Simulation summary

Calculations on the cadmium zinc oxide CdZn6O7 (Imm2) with GGA-PBE yield a calculated E_gap of 0.4 eV.
Calculations on PtPdSi (Amm2) (+0.8% biaxial strain in the (001) plane) with GGA-PBEsol yield a mean atomic volume of 14 A^3/atom.